Crystal, Symmetry, System, Theory, ΔE_f [eV per atom], expt.
F8NaO4Rb4VW, Pmm2, no spin, r²SCAN+rVV10, -2.92, -
monoclinic Ag2Te, -, -, r²SCAN+rVV10, -0.05, "formation enthalpy = -36 kJ/mol (monoclinic, 298 K)"
Be24PtTe32Zn7, P-42m, -, r²SCANh, -0.48, -
hcp Mg, P63/mmc, -, PBEsol, 0.00, -
CdCu2Po4Sn, I-42m, -, r²SCAN+rVV10, -0.03, -
Ge2ScZr, P2/c, -, r²SCAN+rVV10, -0.91, -
F4KLa, I4_1/amd, -, r2SCAN, -4.00, -
O2Zr, C2/m, -, r2SCAN, -3.65, "O2Zr (baddeleyite, P21/c): formation enthalpy = -258.2 kcal/mol, or -3.732 eV/atom"
CoFe3N4, P-43m, -, r2SCAN, -0.06, -
CuS3ScZn, R3m, -, r2SCAN, -1.31, -
KMo2O4, P-1, -, r2SCAN, -2.08, -
AlCuP4Si2, I-4, -, r2SCAN, -0.41, -
B2CaNa2Pd6Rb, P6/mmm, -, r2SCAN, -0.36, -
Al2Se5Zn2, C2, -, r2SCAN, -0.95, -
Bi13O20, I23, -, HSE06, -1.06, -
Ir3NiSi4, R3, no spin, r2SCAN, -0.55, -